First-principles data

| compound | symmetry | functional | remark | energy of formation [eV/atom] |
|---|---|---|---|---|
| La2PtZn | Amm2 | r²SCAN+SOC | - | -0.77 |
| tetragonal Ni₅GeAl | P4/mmm, #123 | PET-OMat-S (machine-learned potential) | - | -0.20 |
| TlPS2Se2 | C2 | LDA | doubtful: it includes the strain energy of another functional's geometry | -0.16 |
| tetragonal Ca₄PAsO | I4mm, #107 | r²SCAN | - | -1.93 |